DFT results

ωB97M-V//ωB97X-D3(BJ) predicts that the protolytic elimination of HI from TaH2I3 + H2 to form TaH3I2 in the gas phase (remark: this method missed its lab check on activation energies; the saddle lies below the separated products) has an enthalpy barrier at 298 K with respect to the free reactants on the singlet potential energy surface of 128.1 kJ mol⁻¹. r2SCAN+rVV10 gives Hf0.5Zr0.5O2 in the tetragonal P42/nmc structure with Al replacing 6.25% of the cations and Cl replacing 3.12% of the anions (fully relaxed, single Hf15Zr15Al2O62Cl2 SQS) (remark: this method missed its lab check; the tetragonal cell is distorted, and is tetragonal only on average; the cell is held, and may deform if free) a mean strain-clamped static permittivity, electronic plus ionic of 58.5, a smallest principal static relative permittivity, strain-clamped of 18.4, an ε2^S (static, ε1^S ≤ ε2^S ≤ ε3^S, principal values) of 65.9 and a highest principal static k value at fixed strain of 91.3. hybrid DFT (HSE06) gives a Li–Al defect pair (Li_i–Al_Hf) in monoclinic hafnium(IV) oxide (P21/c, no. 14) (charge state +1, total spin 1/2, approximate point group C1) a total net spin on aluminum atoms of -0.01 electrons, a total net spin on hafnium atoms of -0.02 electrons, a total net spin on lithium atoms of 0.00 electrons and a total net spin on oxygen atoms of 1.03 electrons. ωB97M-V/C-PCM//B3LYP-D4 gives the Br2-induced oxidation in water of the Zn–Se linkage in a Zn(OH)(H2O)2–SeH cluster representing ZnSe (multistep oxidation in 1 M etchant with 3 extra explicit solvent waters) (remark: this method missed its lab check; includes the metal's uptake of water; the metal may hold too few waters) a free energy of the pre-reaction complex with respect to the isolated reactants at 25 °C of -7.4 kJ mol⁻¹, an activation free energy from the separated reactants to the first transition state (Se–Br bond formation) at 25 °C of -4.3 kJ mol⁻¹, a ΔG of INT relative to isolated reactants at 25 °C (bond uncleaved, no new non-water ligand on the metal) of -54.9 kJ mol⁻¹ and a Gibbs free energy change from the separated reactants to the product complex at 25 °C of -130.7 kJ mol⁻¹. transition-state theory on HSE06//r2SCAN+rVV10 with r2SCAN+rVV10's prefactor predicts that a single Si adatom on 1L-MoSe2 (remark: the same calculation in r2SCAN+rVV10 missed its lab check on barriers; functionals disagree on its spin) has a rate constant k_hop(25 °C) per path, easiest direction of 7.9e+08 s⁻¹, a rate constant k_hop(100 °C) per path, easiest direction of 3.3e+09 s⁻¹, a rate constant k_hop(250 °C) per path, easiest direction of 1.7e+10 s⁻¹ and a rate constant k_hop(400 °C) per path, easiest direction of 4.1e+10 s⁻¹. PBEsol ΔSCF on r2SCAN+rVV10 geometries gives a C atom (in C4H12N2Ti; bonded to 3 H and N; C-N 1.44 Å) of the adsorbed product of the step Ti(NMe2)3* → Ti(NMe2)2* + NMe2* (earlier: Ti(NMe2)4 dissociates at its bond to NMe2) on clean Mo(110) (coverage 0.89 × 10¹⁴ cm⁻²) (remark: its lab check passed, but had no case like this; the product may have lower forms; the hole is probably overscreened in this small cell) a C 1s binding energy (referenced to the Fermi level, calibrated to one measured line) of 285.56 eV. hybrid DFT (HSE06) gives F on O's site next to Hf on Ge's site in alpha-quartz GeO2 (P3121) (charge 0, spin 1/2, about C1 symmetry, nucleus: F with 1 Hf at 1.97 Å, part of the defect, 2.41 Å from the atom with the most spin) (remark: this charge is never the stable one) a N↑ − N↓ in the atom's Voronoi cell of 0.110 electrons, an atomic s spin population ρs (PAW sphere) of 0.005 electrons and an atomic p spin population ρp (PAW sphere) of 0.073 electrons. hybrid DFT (HSE06) predicts that an oxygen vacancy near the a-SiO2/β-Ga2O3(-201) interface (d = 3.0 Å from interface 1 into a-SiO2, local coordination 2 × Si) (remark: one site in one model; not converged with the cell's size; this method missed its lab check; includes rebonding) has a configuration coordinate displacement ΔQ for the +2/0 transition of 19.4 amu^½ Å. DFT (r2SCAN) gives a Pd interstitial in α-beryllium monoxide (remark: the spin is unsure; a lower state may be missing) a number of unpaired electrons in the -4 charge state of 0.0, a local magnetic moment on the Pd atom in charge state +3, within its PAW sphere of 0.56 μB and a local magnetic moment on the Pd atom in charge state +1, within its PAW sphere of 0.69 μB. HSE06 on r2SCAN geometries gives a Ga atom (bonded to 4 O; to 5 O without the defect; 3.45 Å from the defect) at an O vacancy with two H 4.0 and 5.8 Å away (charge +2; as one H on metal and a hydroxyl; the missing O was bonded to 3 Ga; the metals nearest to the vacant site are Ga at 2.1 Å, Ga at 2.2 Å, Ga at 2.6 Å, Ga at 2.8 Å and Ga at 3.0 Å) in a-In-Ga-O (cation ratio In:Ga = 1:5) (remark: such values missed their lab check; a learned potential made the glass; includes a lasting rearrangement of the glass) a ⁷¹Ga quadrupolar coupling constant C_Q of -20.4 MHz. B3LYP-D4/C-PCM predicts that Ga(OH)F(H2O)-NHGa(OH)2(H2O) in an aqueous medium (before the bond indicated by the dash is attacked) has a r(Ga–N_leaving) of 1.970 Å. DFT (r2SCAN) predicts that a Zn atom (bonded to 4 O; 3.25 Å from the defect) at an O vacancy (charge 0; the missing O was bonded to 3 Ga; nearest metals Ga at 1.4 Å, Ga at 1.9 Å, Ga at 2.7 Å, Zn at 3.2 Å and Ga at 3.5 Å) in a-Ga-Zn-O (cation ratio Ga:Zn = 2:1) (remark: such values missed their lab check; a learned potential made the glass) has a C_Q(⁶⁷Zn) of 12.8 MHz and an electric-field-gradient (EFG) asymmetry η of 0.56.